| crystal | space group | case | functional | remark | directionally averaged hole effective mass (harmonic mean) [m_e] |
|---|---|---|---|---|---|
| monoclinic hafnium zirconium oxide HfZrO4 | P21 | biaxially strained by +0.8% in the (100) plane | DFT-PBE | doubtful | 2.646 |